DFT results

Q: What does DFT-r2SCAN give for an O atom (bonded to 1 In, 1 Ga and 1 Zn; 1.94 Å from the defect) at interstitial H (charge -1; as a hydroxyl; nearest metals Ga at 2.4 Å, In at 2.8 Å, In at 2.8 Å, Ga at 2.9 Å and Zn at 2.9 Å) in amorphous InGaZnO₄ with a low mass density of 5.53 g cm⁻³ (remark: not checked against measurements; a learned potential made the glass; it may ionize in a larger cell; metals trap two of the electrons, and in HSE06 such forms are almost never as stable as charge +1; includes a lasting rearrangement of the glass; without the cell's charged background, about 0.2 eV higher per unit of positive charge; with the core hole its sign may differ)?
A: The initial-state O 1s core-level binding energy shift relative to the O average in the defect-free film is 0.40 eV and the initial-state ΔBE(O 1s) vs. the same atom without the defect is 0.15 eV.

Q: What does DFT-r2SCAN give for an O atom (neighbours Ga at 1.84 Å (which has 5 O), Ga at 1.85 Å (4 O), Zn at 2.16 Å (5 O), Zn at 2.44 Å (5 O)) in a-In–Ga–Zn–O with cation ratio In:Ga:Zn = 1:2:1 (defect-free, melt-quenched sample 1) (remark: not checked against measurements; a learned potential made the glass)?
A: The initial-state O 1s core-level binding energy shift relative to the O average in the defect-free film is -0.14 eV.

Q: What does DFT-r2SCAN give for an O atom (bonded to 2 In and 1 Zn; 2.89 Å from the defect) at an O vacancy holding one H (charge +1; as H on metal; the missing O was bonded to 3 In; nearest metals In at 2.1 Å, In at 2.3 Å, In at 2.6 Å, In at 2.9 Å and In at 3.3 Å) in amorphous In-Ga-Zn oxide (In:Ga:Zn = 5:1:6) (remark: not checked against measurements; a learned potential made the glass; without the cell's charged background, about 0.2 eV higher per unit of positive charge; with the core hole its sign may differ)?
A: The initial-state O 1s core-level binding energy shift relative to the O average in the defect-free film is 0.02 eV and the initial-state ΔBE(O 1s) vs. the same atom without the defect is 0.15 eV.

Q: What does DFT-r2SCAN give for an O atom (bonded to 1 In and 3 Zn; 3.21 Å from the defect) at an O vacancy holding two H (charge 0; as two H on metals; the missing O was bonded to 1 In, 1 Ga and 2 Zn; nearest metals Zn at 2.0 Å, Zn at 2.0 Å, Ga at 2.5 Å, In at 2.8 Å and Zn at 3.1 Å) in amorphous In-Ga-Zn oxide (In:Ga:Zn = 2:1:2) (remark: not checked against measurements; a learned potential made the glass; includes a lasting rearrangement of the glass; with the core hole its sign may differ)?
A: The initial-state O 1s core-level binding energy shift relative to the O average in the defect-free film is 0.50 eV and the initial-state ΔBE(O 1s) vs. the same atom without the defect is 0.33 eV.